| crystal | case | functional | remark | vacuum level shift relative to the unmodified surface, referenced to the electrostatic potential deep in the slab [eV] |
|---|---|---|---|---|
| ($\bar{1}$11) surface of monoclinic HfO$_2$, bare at first, then loaded with 10.7 HF per nm² | surface area of 1.31 nm² per cell | RPBE//r²SCAN+rVV10 | a rebuilt layer, which a real surface needn't reach | 0.55 |
| AlN(0001) with a mixed termination of 75% Al–NH$_2$ and 25% Al–NH$_3$, after Br replaces 9.0 × 10¹⁴ NH$_2$ per cm² | surface area of 1.00 nm² per cell | HSE06//r²SCAN+rVV10 | a rebuilt layer, which a real surface needn't reach; the polar slab has an unscreened field | 2.57 |
| HF-covered rutile TiO$_2$(110) (2.6 HF/nm², initially bare) | surface area of 1.15 nm² per cell | HSE06//r²SCAN+rVV10 | a rebuilt layer, which a real surface needn't reach; sensitive to the slab's thickness | 0.10 |
| Si$_{0.5}$Ge$_{0.5}$(100)-(2×1), one H per dimer atom, with 3.3 HF nm⁻² adsorbed | surface area of 1.23 nm² per cell | RPBE//r²SCAN+rVV10 | a rebuilt layer, which a real surface needn't reach; one random arrangement of the alloy; r2SCAN+rVV10 missed its lab check on level shifts | 0.37 |
| ML-MoS$_2$ with a substitutional O density of 2.9 nm⁻² on S sites | surface area of 1.40 nm² per cell | rev-vdW-DF2//r²SCAN+rVV10 | - | 0.28 |
| a rearranged form of amorphous SiO2 with F, after replacing 0.7 O per nm² by 2 F each | 1.45 nm² cell | rev-vdW-DF2//r²SCAN+rVV10 | one patch of a glass that a learned potential made | -0.01 |
| initially bare amorphous Al2O3, after adsorbing 14.4 HCl per nm² | 1.11 nm² cell | rev-vdW-DF2//r²SCAN+rVV10 | a rebuilt layer, which a real surface needn't reach; one patch of a glass that a learned potential made | 0.35 |
| initially bare Ge(100), with buckled dimers (p(2×2)), after adsorbing 12.5 N per nm² | 1.28 nm² cell | rev-vdW-DF2//r²SCAN+rVV10 | a rebuilt layer, which a real surface needn't reach; r2SCAN+rVV10 missed its lab check on level shifts | 0.16 |
| wurtzite ZnO(0001) hydroxylated with 5.6 bridging OH per nm², after substitution of 1.8 OH per nm² by F | surface area of 1.08 nm² per cell | RPBE//r²SCAN+rVV10 | the polar slab has an unscreened field | 0.78 |
| rearranged form of bare β-Ga2O3(010), after replacing 7.3 O per nm² by S | surface area of 1.37 nm² per cell | r²SCAN+rVV10 | a rebuilt layer, which a real surface needn't reach | -0.64 |
| initially clean Si(100)-p(2×2) with buckled dimers after adsorption of 3.4 HF molecules per nm² | surface area of 1.18 nm² per cell | r²SCAN+rVV10 | this method missed its lab check on level shifts | 0.36 |
| a rearranged form of amorphous Si3N4 with NH2 and NH, after replacing 1.7 NH2 per nm² by Cl | 1.16 nm² cell | r²SCAN+rVV10 | one patch of a glass that a learned potential made | 0.55 |